According to hybrid DFT (HSE06), a neutral Cu-on-Al antisite in Nb2CuAl3 (R-3m) (24-atom cell, from the pure elements) (remark: doubtful: it includes the strain energy of another functional's geometry) has a defect formation energy of 1.04 eV. At the hybrid DFT (HSE06) level, neutral Ti on the Ta site (site 1 of 2) in Ti4Ta3NbC8 (P-1) (32-atom cell, from the pure elements) (remark: doubtful: it includes the strain energy of another functional's geometry) shows a defect formation energy of -0.52 eV.